RPBE predicts that diffusion of the interstitial Cu along the Σ17 (410)[001] symmetric tilt grain boundary in rock-salt TiN (remark: not checked against measurements; not relaxed in its magnetic state) has a segregation energy from the same defect in bulk TiN (negative if bound) of -6.68 eV.